Computed values

formula & symmetry & theory & result \\
\hline
TiTa2O6 & C2/m & r2SCAN+U & Ti 3d orbital occupancy per atom 2.1; DOS-weighted average of E − E_VBM over occupied Ti 3d states -4.10 eV; Ta 5d orbital occupancy per atom 2.5; DOS-weighted average of E − E_VBM over occupied Ta 5d states -6.48 eV; O 2p orbital occupancy per atom 4.9; DOS-weighted average of E − E_VBM over occupied O 2p states -6.04 eV \\
CaTcO4Br & C2/m & r²SCAN & Tc 4d orbital occupancy per atom 4.2; DOS-weighted average of E − E_VBM over occupied Tc 4d states -5.91 eV; O 2p orbital occupancy per atom 4.7; DOS-weighted average of E − E_VBM over occupied O 2p states -3.55 eV; Br 4p orbital occupancy per atom 5.7; DOS-weighted average of E − E_VBM over occupied Br 4p states -0.55 eV \\
Sr2Zn5In & Cmcm & r²SCAN & Zn 3d orbital occupancy per atom 10; EF-referenced center of mass of the occupied Zn 3d partial DOS -7.34 eV; In 5s orbital occupancy per atom 1.7; EF-referenced center of mass of the occupied In 5s partial DOS -5.43 eV; In 5p orbital occupancy per atom 3.3; EF-referenced center of mass of the occupied In 5p partial DOS -1.58 eV \\
C22H18Cr2HgO10 & P-1 & r2SCAN+rVV10 & Cr 3d orbital occupancy per atom 5.2; DOS-weighted average of E − E_VBM over occupied Cr 3d states -1.58 eV; Hg 5d orbital occupancy per atom 9.9; DOS-weighted average of E − E_VBM over occupied Hg 5d states -5.82 eV; H 1s orbital occupancy per atom 0.7; DOS-weighted average of E − E_VBM over occupied H 1s states -5.91 eV \\